First-principles data

We ran PBEsol+DMFT on CuNiO2 (space group I4122) (+3% biaxial strain in the (100) plane, other dimensions held) and found that its largest lasting moment of a d shell in the paramagnet is 1.819 μB and its largest instantaneous moment of a d shell is 1.869 μB.
We ran PBEsol+DMFT on MnSnCl6 (space group P312) (with the lattice vectors of MgSnCl6) and found that its largest lasting moment of a d shell in the paramagnet is 4.816 μB and its largest instantaneous moment of a d shell is 4.836 μB.
When CoPd2Zn (space group P4mm) ((001) biaxial strain, ε = -0.75%) is calculated with PBEsol+DMFT, the largest lasting moment of a d shell in the paramagnet is 1.515 μB, the largest instantaneous moment of a d shell is 1.795 μB and the mass enhancement of the quasiparticles is 6.667.
We ran PBEsol+DMFT on Co7Au (space group Fm-3m) (with the lattice vectors of Co7Cu) and found that its largest lasting moment of a d shell in the paramagnet is 0.830 μB, its largest instantaneous moment of a d shell is 1.653 μB and its mass enhancement of the quasiparticles is 2.345.
When Ti2Au2AlIn (space group P-4m2) is calculated with PBEsol+DMFT, the largest lasting moment of a d shell in the paramagnet is 0.019 μB and the largest instantaneous moment of a d shell is 1.660 μB.
When Ni2OCl2 (space group I41/amd) is calculated with PBEsol+DMFT, the largest lasting moment of a d shell in the paramagnet is 1.829 μB and the largest instantaneous moment of a d shell is 1.874 μB.
We ran PBEsol+DMFT on Tl2RhF6 (space group Fm-3m) (-1% uniaxial strain along [110]) and found that its largest lasting moment of a d shell in the paramagnet is 0.049 μB, its largest instantaneous moment of a d shell is 0.948 μB and its mass enhancement of the quasiparticles is 1.011.
We ran PBEsol+DMFT on CrGaB2O6 (space group R-3) (+0.75% uniaxial deformation along [0001]) and found that its largest lasting moment of a d shell in the paramagnet is 2.967 μB and its largest instantaneous moment of a d shell is 3.095 μB.
We ran PBEsol+DMFT on Mn4Fe2AlGa (space group Pmmm) and found that its largest lasting moment of a d shell in the paramagnet is 1.991 μB and its largest instantaneous moment of a d shell is 2.691 μB.
We ran PBEsol+DMFT on bcc Cr and found that its largest lasting moment of a d shell in the paramagnet is 0.140 μB, its largest instantaneous moment of a d shell is 1.929 μB and its mass enhancement of the quasiparticles is 1.235.
When CrAl (space group Fd-3m) ((110) biaxial strain, ε = +3%) is calculated with PBEsol+DMFT, the largest lasting moment of a d shell in the paramagnet is 0.166 μB, the largest instantaneous moment of a d shell is 2.013 μB and the mass enhancement of the quasiparticles is 1.312.
We ran PBEsol+DMFT on Y5Ti3N8 (space group R-3m) (on the lattice of Y5Zr3N8) and found that its largest lasting moment of a d shell in the paramagnet is 0.139 μB, its largest instantaneous moment of a d shell is 1.373 μB and its mass enhancement of the quasiparticles is 1.182.
When Ru2Co2Al7 (space group C2/m) is calculated with PBEsol+DMFT, the largest lasting moment of a d shell in the paramagnet is 0.209 μB, the largest instantaneous moment of a d shell is 1.382 μB and the mass enhancement of the quasiparticles is 1.283.
We ran PBEsol+DMFT on AgNiS2 (space group P63/mmc) and found that its largest lasting moment of a d shell in the paramagnet is 0.284 μB, its largest instantaneous moment of a d shell is 1.149 μB and its mass enhancement of the quasiparticles is 1.378.
When FeGe2 (space group I4/mcm) (+1.5% uniaxial strain along [001], other dimensions held) is calculated with PBEsol+DMFT, the largest lasting moment of a d shell in the paramagnet is 0.924 μB, the largest instantaneous moment of a d shell is 1.904 μB and the mass enhancement of the quasiparticles is 2.533.
We ran PBEsol+DMFT on Mn5Pt (space group Cmmm) and found that its largest lasting moment of a d shell in the paramagnet is 3.600 μB and its largest instantaneous moment of a d shell is 3.749 μB.
We ran PBEsol+DMFT on layered perovskite Sr2RuO4 and found that its largest lasting moment of a d shell in the paramagnet is 0.859 μB, its largest instantaneous moment of a d shell is 1.737 μB and its mass enhancement of the quasiparticles is 1.961.
We ran PBEsol+DMFT on Ag3RhCo6 (space group P3m1) and found that its largest lasting moment of a d shell in the paramagnet is 1.530 μB, its largest instantaneous moment of a d shell is 1.849 μB and its mass enhancement of the quasiparticles is 2.936.
When HfFeAl5 (space group P4/mmm) is calculated with PBEsol+DMFT, the largest lasting moment of a d shell in the paramagnet is 0.197 μB, the largest instantaneous moment of a d shell is 1.636 μB and the mass enhancement of the quasiparticles is 1.181.
When NbPt3 (space group P21/m) (-2.4% biaxial strain in the (010) plane) is calculated with PBEsol+DMFT, the largest lasting moment of a d shell in the paramagnet is 0.062 μB, the largest instantaneous moment of a d shell is 1.707 μB and the mass enhancement of the quasiparticles is 1.047.
We ran PBEsol+DMFT on NbWZr2S8 (space group P3m1) (under 1 GPa) and found that its largest lasting moment of a d shell in the paramagnet is 0.271 μB, its largest instantaneous moment of a d shell is 1.695 μB and its mass enhancement of the quasiparticles is 1.177.
We ran PBEsol+DMFT on Sc5Co4Pb (space group P4/mmm) and found that its largest lasting moment of a d shell in the paramagnet is 0.230 μB, its largest instantaneous moment of a d shell is 1.419 μB and its mass enhancement of the quasiparticles is 1.328.
When SrPdAuAsSb (space group P4/nmm) is calculated with PBEsol+DMFT, the largest lasting moment of a d shell in the paramagnet is 0.010 μB, the largest instantaneous moment of a d shell is 0.653 μB and the mass enhancement of the quasiparticles is 1.010.
When Hf2MnCo3 (space group R-3m) (-0.5% biaxial strain in the (0001) plane) is calculated with PBEsol+DMFT, the largest lasting moment of a d shell in the paramagnet is 1.655 μB and the largest instantaneous moment of a d shell is 2.491 μB.